Calculated properties

According to r2SCAN+rVV10, rhombohedral K3AuPo2 in R-3c, No. 167 (gap: own, wavelength: 589, thickness: 500) has a birefringence at a wavelength of 589 nm of 1.386.
At the DFT-r2SCAN level, tetragonal RhVO4 in I41md, No. 109 (gap: own, wavelength: 589, thickness: 500) shows a birefringence at a wavelength of 589 nm of 1.172.
According to an independent-particle absorption spectrum (r2SCAN, shifted to HSE06's gap), beta-NaFeO2-type ZnGeN2 has a birefringence at a wavelength of 589 nm of 0.023, a refractive index n (λ = 589 nm) of 2.31 and a calculated absorption onset relative to the band gap of 0.06 eV. In experiments on ZnGeN2 (Pna21), the refractive index is 2.46 (film, at 632.8 nm, along c, ellipsometry).
According to an independent-particle absorption spectrum (r2SCAN, shifted to HSE06's gap), orthorhombic Cs2Sr(N3)4 in Cmcm, No. 63 has a birefringence at a wavelength of 589 nm of 0.434, a refractive index n (λ = 589 nm) of 1.83 and a calculated absorption onset relative to the band gap of 0.13 eV.
At the an independent-particle absorption spectrum (r2SCAN, shifted to HSE06's gap) level, orthorhombic K4CaZnSe4 in I222, No. 23 shows a birefringence at a wavelength of 589 nm of 0.080, a refractive index n (λ = 589 nm) of 2.07 and a calculated absorption onset relative to the band gap of 0.17 eV.
At the an independent-particle absorption spectrum (r2SCAN+rVV10, shifted to HSE06's gap) level, HgTeO4 in P2/c shows a birefringence at a wavelength of 589 nm of 0.124, a refractive index n (λ = 589 nm) of 2.13 and a calculated absorption onset relative to the band gap of 0.65 eV.
At the an independent-particle absorption spectrum (r2SCAN+rVV10, shifted to HSE06's gap) level, alpha-P4S4 in C2/c shows a birefringence at a wavelength of 589 nm of 0.072, a refractive index n (λ = 589 nm) of 2.62 and a calculated absorption onset relative to the band gap of 0.17 eV.
At the an independent-particle absorption spectrum (r2SCAN+rVV10, shifted to HSE06's gap) level, InBr in Cmcm shows a birefringence at a wavelength of 589 nm of 0.522, a refractive index n (λ = 589 nm) of 3.14 and a calculated absorption onset relative to the band gap of 0.50 eV.